First-principles data

## cleavage of the Al–EtCp bond in adsorbed Al(N(CH₃)₂)2(EtCp) to give Al(N(CH₃)₂)2* + EtCp* on RuAl(100), Al-terminated
harmonic transition-state theory on r2SCAN+rVV10//rev-vdW-DF2 results
remark: the same calculation in rev-vdW-DF2 missed its lab check on barriers; an adsorbate's ring lies on the surface, and has nearly left its metal
log₁₀ of the forward rate constant k_f (s⁻¹) at 200 °C: 7.3
log₁₀ of the forward rate constant k_f (s⁻¹) at 300 °C: 8.5
log₁₀ of the forward rate constant k_f (s⁻¹) at 400 °C: 9.4

## SiO₂(101) (α-cristobalite, 4.9 single silanols/nm²), band of the twist of CH2 bonded to C and Si (mixed with the rock of CH3 bonded to C; the lower in wavenumber of 2 such; one mode per cell) at the reacting site after the step O-H* + Si(nPr)Cl3 → O-Si(nPr)Cl2* + HCl, 1.6 nm² supercell
DFT-PBEsol results
remark: not checked against measurements; the product may have lower forms
integrated IR absorption intensity per cell, polarised along the surface normal: 0.2 km/mol

## amorphous In-Zn mixed oxide with a molar In-to-Zn ratio of 5:1, O atom (of those within 4 Å) whose 1s level changes most at an O vacancy (charge +2)
r2SCAN with a full core hole results
remark: such values missed their lab check; a learned potential made the glass; some sites aren't minima in HSE06; some sites include a lasting rearrangement of the glass
E_centroid (O K-edge XAS, 528–548 eV, 1 eV broadening, calibrated to expt. ZnO peak, avg. of the 4 sites bonded to 2 In + 1 Zn): 538.51 eV
normalized first moment of the O K-edge absorption spectrum over 528–548 eV (1 eV broadening, calibrated to the measured ZnO peak, 7-site average for O bound to 3 In): 538.13 eV
E_centroid (O K-edge XAS, 528–548 eV, 1 eV broadening, calibrated to expt. ZnO peak, avg. of the 8 sites bonded to 3 In + 1 Zn): 538.15 eV
normalized first moment of the O K-edge absorption spectrum over 528–548 eV (1 eV broadening, calibrated to the measured ZnO peak, 13-site average for O bound to 4 In): 538.11 eV
O K-edge XAS onset shift vs. the same atom without the defect (mean of 34 sites): -0.22 eV
lowest value over 34 sites of the oxygen K-edge X-ray absorption onset shift, referenced to the same atom without the defect: -1.16 eV

## gas-phase ligand exchange Ti(CH3)2Cp2 + Si2H6 → TiH(CH3)Cp2 + CH3SiH2SiH3
transition-state theory with Eckart tunneling on PW6B95-D3(BJ)//ωB97X-D3(BJ) results
remark: not checked against measurements
log10(k_∞/cm³ molecule⁻¹ s⁻¹) at 100 °C: -30.5
log10(k_∞/cm³ molecule⁻¹ s⁻¹) at 200 °C: -27.4
log10(k_∞/cm³ molecule⁻¹ s⁻¹) at 300 °C: -25.3
log10(k_∞/cm³ molecule⁻¹ s⁻¹) at 400 °C: -23.9

## TaN (tantalum nitride) (P6̄2m), argon trapped by the nitrogen vacancy, argon with 5 Ta and 4 N in its coordination shell
DFT (r2SCAN) results
minimum Ar-Ta distance: 2.24 Å
minimum Ar-N distance: 2.75 Å
off-centre distance of argon from the closest ideal nitrogen site (vacated): 0.20 Å

## sapphire (Al₂O₃), interstitial Cu (Cuᵢ), N↑ − N↓ equivalent to 1 μB at q = 0 and 0 μB at q = -1, higher-lying local minimum at q = 0
DD-r2SCAN results
remark: one charge is never the lowest (negative U); one vibration describes it poorly; such barriers missed their lab check, and real ones can be far lower
Marcus-theory energy barrier to electron capture, initial charge 0: 0.00 eV

## clean TiN(100), ordered monolayer of the sulfonic acid C4H10O3S (R-SO3H → RSO3* + ½ H2, R = butyl), packing density 4.48 molecules/nm², 2 per supercell
rev-vdW-DF2 results
remark: this kind of calculation missed its lab check; such tilts were far too large
average angle between the molecular tails and the surface normal: 37 °

## dimer-reconstructed Si(100)-(2×1) surface with each dimer atom capped by one Cl, etch step (*Si)2SiCl2 + Br(g) → (*Si)SiBrCl2 + *Si• (Br• breaking the Si-Si back bond; once the site has reacted with 1 Cl2), surface unit cell of 1.18 nm²
transition-state theory on HSE06-D3(BJ)//r2SCAN+rVV10 with a CCSD(T) cluster correction results
remark: this method missed its lab check on barriers; includes the strain of a crowded layer; semilocal DFT tends to lower or remove radicals' barriers; the path was followed in a higher electronic state
log10 of the rate constant (s⁻¹) from the adsorbed state at 25 °C: 6.9
log10 of the rate constant (s⁻¹) from the adsorbed state at 250 °C: 9.1

## Sn interstitial in amorphous SiOCN with an H content of 11%, Fermi level in the centre of the gap
DFT (r2SCAN) results
remark: not checked against measurements; the glass is a bond-switching model; no lower charge was tried
charge state with the lowest formation energy: 0.00 e

## WO on the Si-precovered (16.9 atoms nm⁻²), Si-terminated tetragonal WSi₂(112) surface, 1.24 nm² surface supercell
RPBE//rev-vdW-DF2 results
remark: the same calculation in rev-vdW-DF2 missed its lab check on clean surfaces; the surface itself rearranges; the layer rearranges into a lower form than its reference
formation energy relative to W(s), H₂O(g) and H₂(g): 0.25 eV
adsorption energy relative to that on the clean surface (positive = destabilized): 0.70 eV

## polar orthorhombic Hf₀.₅Zr₀.₅O₂(111) thin film (space group Pca2_1) with iridium (111) top and bottom electrodes shorted together, 6 cation planes thick, ordered alloy, fcc Ir strained to fit the film, abrupt single-domain model, polarization counted from cubic fluorite, with 1/2 O removed and 1/2 N added for each outermost cation at its top interface, polarized toward the top interface, planes counted from the interface that the polarization points away from
r2SCAN+rVV10 results
remark: not checked against measurements
cation ⟨q_Bader⟩ in cation layer 1: 2.60 e
cation ⟨q_Bader⟩ in cation layer 2: 2.67 e
cation ⟨q_Bader⟩ in cation layer 3: 2.67 e
cation ⟨q_Bader⟩ in cation layer 4: 2.67 e
cation ⟨q_Bader⟩ in cation layer 5: 2.67 e
cation ⟨q_Bader⟩ in cation layer 6: 2.50 e

## the aqueous equilibrium [Ti(C6H5O2)(OH)(H2O)4]²⁺ ⇌ [Ti(C6H4O2)(OH)(H2O)4]⁺ + H⁺, ligand, in any protonation state: catecholate
ωB97M-V/SMD//B3LYP-D4 with 12 explicit outer waters results
remark: this method missed its lab check; the method's mean absolute error on like measurements is 1.6 log units
acid dissociation exponent at 25 °C: 0.5
standard Gibbs energy of reaction (Δ_rG°) at 25 °C: 2.7 kJ/mol

## MgZnO2 (Pmc21), Ba on Zn's site, an ordered alloy
hybrid DFT (HSE06) results
ZPL of the conduction-band-to-defect transition (initial charge state +1): 3.64 eV
Franck–Condon relaxation energy on electron trapping by the +1 charge state: 0.97 eV
average vibrational quantum for electron capture by a centre of charge +1: 50 meV
lower bound to the Huang-Rhys S factor for electron capture at a centre in charge state +1: 19.5
classical energy barrier to non-radiative electron capture by the defect in charge state +1: 1.85 eV
peak emission energy E_em for electron capture at charge +1 (if radiative): 2.67 eV

## amorphous In-Ga-Zn-O (In:Ga:Zn = 1:4:1), O atom (bonded to 2 Ga; to 3 Ga without the defect; 2.60 Å from the defect) at an O vacancy holding two H (charge 0; as two H on metals; the missing O was bonded to 2 Ga and 1 Zn; nearest metals Ga at 1.8 Å, Ga at 2.4 Å, Zn at 2.6 Å, Ga at 3.0 Å and Ga at 3.6 Å)
HSE06 on r2SCAN geometries results
remark: such values missed their lab check; a learned potential made the glass; includes a lasting rearrangement of the glass
¹⁷O quadrupole coupling C_Q (eQV_zz/h): -5.01 MHz

## Al(N(CH3)2)2(iPr-amd) adsorbed on Al-terminated NiAl(100), iPr-amd: N,N'-diisopropylacetamidinate
optB88-vdW//rev-vdW-DF2 results
remark: the same calculation in rev-vdW-DF2 missed its lab check on binding energies
G_ads (harmonic), 10 Pa, 200 °C: -1.24 eV
G_ads (harmonic), 10 Pa, 300 °C: -0.84 eV
G_ads (harmonic), 10 Pa, 400 °C: -0.44 eV

## NH₃-assisted hydrolysis of the Si–H bond in Si(OH)₃-H in aqueous solution, extra explicit waters: 3, etchant: 1 M, mechanism: associative
r2SCAN-D4/SMD//B3LYP-D4 results
remark: this method missed its lab check
relative Gibbs energy of the pre-reactive complex (25 °C, separated reactants as zero): 7.3 kJ/mol
relative Gibbs energy of TS1 (Si-O bond forming and H transfer, 25 °C, separated reactants taken as zero): 42.0 kJ/mol
relative free energy ΔG of the adduct IM1 at 25 °C (separated reactants taken as zero): 36.2 kJ/mol
ΔG(isolated reactants → transition state 2) for cleavage of the Si–H bond at 25 °C: 63.0 kJ/mol
free energy of intermediate 2, with the bond cleaved and a new group on the centre, relative to the isolated reactants at 25 °C: 25.4 kJ/mol
ΔG(TS3, H transfer) vs. separated reactants at 25 °C: 24.0 kJ/mol

## reaction Ru(cymene)(chd)* → Ru(cyclo[C(C(CH3)2)CHCHC(CH3)CHCH])(chd)* + H* on Ru(0001) precovered with 5.0 O per nm², 1.59 nm² cell, chd: 1,3-cyclohexadiene, cymene: p-cymene
r2SCAN+rVV10//rev-vdW-DF2 results
remark: the same calculation in rev-vdW-DF2 missed its lab check on clean surfaces' barriers; any barrier to entering the layer is left out
transition-state level on the energy profile, with the gas-phase reactant as zero: -1.45 eV

## surface-chlorinated monoclinic HfO₂(1̄11) (Cl coverage: 9.2 atoms/nm²), reaction Hf(acnac)3* + Cl* → Hf vacancy + HfCl(acnac)3(g) (acnac = 4-iminopent-2-en-2-olate) at a top Hf atom (originally bonded to 4 O and 3 Cl), surface unit cell of 1.31 nm²
ωB97M-V//r2SCAN+rVV10 results
remark: not checked against measurements; includes the strain of a crowded layer; may include a rearrangement of the surface
desorption energy of the volatile etch product: 2.70 eV

## AlF₃ (aluminum fluoride), primary knock-on aluminum atom, α-AlF₃, CN = 6 (F), 176 atoms, 0 K, knock-on along the Miller–Bravais direction [1 -0.14 -0.86 -0.18], 22° from the closest bond, miss distance 0.5 Å to the F atom 4.1 Å in front, one MD run with 56.3 eV PKA energy
HSE06 on r2SCAN geometries results
remark: not checked against measurements
trajectory maximum of E_pot − E_pot(perfect crystal): 36.97 eV

## iodine adatom on chlorine-precovered rhodium (111) (6.0 × 10¹⁴ Cl atoms/cm²), 1.01 nm² surface supercell
optB88-vdW//rev-vdW-DF2 results
remark: the same calculation in rev-vdW-DF2 missed its lab check on clean surfaces
ΔE_ads (negative for stable adsorption): -2.78 eV
adsorption energy relative to that on the clean surface (positive = destabilized): 0.53 eV

## sinoite (Si₂N₂O), Cr substitutional on Si (CrSi), total magnetic moment 3 μB for q = -3 and 4 μB for q = -4
HISS results
remark: one charge is never the lowest (negative U); the same atoms are lower as another defect; the spin is unsure; an unsure charge correction
ΔQ (-3/-4): 1.58 amu^½ Å
largest atom displacement on changing charge state, -3/-4: 0.13 Å

## non-crystalline Al₂O₃ layer over a non-crystalline InGaZn₄O₇ underlayer, N on O's site with added H (charge +5; spin moment 1 μB; 6.7 Å into the amorphous InGaZn4O7 from the interface; nearest its centre are H at 1.0 Å, N at 1.0 Å and O at 1.6 Å) in a stack
PBEsol on HSE06 geometries results
remark: atoms' shifts narrowly missed their lab check; one small model of the interface; includes a wider rearrangement of the stack; an unsure alignment; atoms move off their sites
initial-state O 1s binding energy shift due to the defect, for a single atom 3.7 Å from the defect centre: 0.66 eV
initial-state In 3d binding energy shift due to the defect, for a single atom 3.7 Å from the defect centre: 0.49 eV
initial-state O 1s binding energy shift due to the defect, for a single atom 3.9 Å from the defect centre: 0.70 eV
initial-state O 1s binding energy shift due to the defect, for a single atom 4.0 Å from the defect centre: 0.73 eV
initial-state O 1s binding energy shift due to the defect, for a single atom 4.2 Å from the defect centre: 0.76 eV

## zircon-type HfSiO₄, Al substitutional on Si paired with Si on the Hf site (AlSi–SiHf), charge -1, atom: Al with 4 O at 1.74 to 1.78 Å, part of the defect
r2SCAN ΔSCF results
remark: such values missed their lab check, which had only other elements
Al 2p binding energy minus that of aluminum substituting for silicon in charge state -1: 0.69 eV
initial-state contribution to the Al 2p core-level shift relative to substitutional Al on the Si site in charge state -1: 0.64 eV
core-hole screening contribution to the Al 2p binding-energy shift with respect to substitutional Al_Si with charge -1: 0.05 eV

## OH-terminated amorphous InGaZnO₄ (6.9 OH nm⁻²), band of the bend of OH bonded to Ga and Ti (the higher in wavenumber of 2 such; one mode per cell) at the reacting site after the step O-H* + TiCl4 → O-TiCl3* + HCl, 1.2 nm² supercell
DFT-PBEsol results
remark: not checked against measurements; one small patch, and a learned potential made the glass; the product may have lower forms
integrated IR absorption intensity per cell, polarised along the surface normal: 80 km/mol